Q: What does DD-PBE0 on HSE06 geometries give for a vacancy of Ti in rutile TiO2 (space group P42/mnm) (charge -1, spin 1/2, about C1 symmetry, nucleus: Ti with 6 O at 1.80 to 2.24 Å, 2.24 Å from the atom with the most spin) (remark: this charge is never the stable one; the state is in doubt)?
A: The isotropic ⁴⁷Ti hyperfine coupling a is 0.41 MHz, the axial ⁴⁷Ti hyperfine coupling b (A∥ = a + 2b) is -0.46 MHz, the quadrupole coupling eQVzz/h of ⁴⁷Ti is -38.9 MHz and the net spin on the atom (in its Voronoi cell) is 0.001 electrons.